the gas-phase dissociative electron attachment e⁻ + GeMeEt → GeMe + C2H5⁻
functional: r2SCAN-D4//ωB97X-D3(BJ)
remark: not checked against measurements
E_th (thermochemical, 0 K): 2.78 eV

amorphous SiO2 with 4.1 OH per nm², reaction [C5H9O2]* + Ru(EtCp)2 → EtCp* + [C5H9O2]Ru(EtCp) (Ru(EtCp)2 = bis(ethylcyclopentadienyl)ruthenium) at a full inhibitor layer of pivalic acid (bound by tBuCOOH + OH* → C5H9O2* + H2O; 2.8 per nm²), less one molecule per cell,, 1.45 nm² cell, gas at 10 Pa
functional: transition-state theory on rev-vdW-DF2//r2SCAN+rVV10
remark: not checked against measurements; from a constrained structure, not a true saddle; one patch of a glass that a learned potential made; the slab has a lower form; with estimated vibrations
log k (base 10, k in s⁻¹) for the surface reaction from the adsorbed state at 250 °C: -38.7

gas-phase ion-pair formation e⁻ + Fe(C2Me2)(CO)3 → Fe(CO)3⁻ + MeC≡CMe⁺ + e⁻, C2Me2: 2-butyne
functional: B2GP-PLYP-D3(BJ)//ωB97X-D3(BJ)
remark: not checked against measurements; the double hybrid and the other functionals disagree; a ground state's spin is unsure; spin-contaminated
E_th (thermochemical, 0 K): 10.79 eV

gas-phase dissociative ionization e⁻ + Zn(CH2Ph)Cl → Zn(CH2Ph) + Cl⁺ + 2 e⁻
functional: PBE0-D3(BJ)//ωB97X-D3(BJ)
remark: not checked against measurements
E_th (thermochemical, 0 K): 17.45 eV

gaseous InMe(NMe2)2⁺, doublet, cation of: bis(dimethylamido)(methyl)indium
functional: ωB97X-D3(BJ)
zero-point vibrational energy (ZPVE): 5.416 eV

amorphous In-Ga-Zn-O (In:Ga:Zn = 1:3:2), O atom (bonded to 1 Ga and 2 Zn at 1.82 to 2.07 Å), defect-free, melt-quenched sample 4
functional: LAK on r2SCAN geometries
remark: such values missed their lab check; a learned potential made the glass
C_Q(¹⁷O): -2.71 MHz

rhombohedral aluminum oxide Al2O3 (R-3c, no. 167), corundum structure, uniaxial tension along [2-1-13], all other stress components relaxed
functional: r2SCAN
remark: this method missed its lab check
theoretical tensile strength, taken at the first true-stress peak: 26.9 GPa
ratio of theoretical strength to Young's modulus (σ_th/E): 0.062

clean Ru(0001) surface, (cyclopentadienyl)tris(dimethylamido)hafnium adsorbed on a full inhibitor layer of butylamine (bound by BuNH2 → C4H10N* + ½ H2; 2.5 per nm²), cell footprint 1.57 nm²
functional: optB88-vdW//r2SCAN+rVV10
remark: not checked against measurements
adsorption energy of the intact molecule, negative when bound: -1.09 eV